Q: What does r2SCAN+rVV10 give for perovskite CaTiO3 with 2 K for Ca and 1 O vacancy per 8 formula units (lowest-energy configuration found, zero stress, space group Pm) (remark: not checked against measurements)?
A: The mean bond length of Ca is 2.509 Å, the shortest bond of Ca is 2.336 Å, the effective coordination number of Ca is 8.3, the largest displacement of Ca from its ideal site is 0.27 Å, the mean bond length of K is 2.804 Å and the shortest bond of K is 2.543 Å.

Q: What does r2SCAN+rVV10 give for CaTiO3 perovskite, 4 Ca replaced by K and 4 Ti replaced by Nb, 8 formula units (P1, one SQS, σ_ij = 0) (remark: not checked against measurements)?
A: The mean bond length of Ca is 2.532 Å, the shortest bond of Ca is 2.375 Å, the effective coordination number of Ca is 8.2, the largest displacement of Ca from its ideal site is 0.45 Å, the mean bond length of K is 2.758 Å and the shortest bond of K is 2.549 Å.

Q: What does r2SCAN+rVV10 give for the 8-formula-unit CaTiO3 perovskite supercell with 4 La substituted for Ca and 4 Sc for Ti (P1, one SQS, σ_ij = 0) (remark: not checked against measurements)?
A: The mean bond length of Ca is 2.493 Å, the shortest bond of Ca is 2.289 Å, the effective coordination number of Ca is 6.9, the largest displacement of Ca from its ideal site is 0.27 Å, the mean bond length of La is 2.526 Å and the shortest bond of La is 2.297 Å.